Simulation summary

formula  symmetry  case  theory  density of electronic states g(E) within roughly 0.4 eV on either side of the Fermi level [states/eV per atom]
orthorhombic Ti4CN3  Cmmm  fluorine-for-nitrogen substitution (F_{N}) (site 1 of 2), 16.7% F  HSE  0.240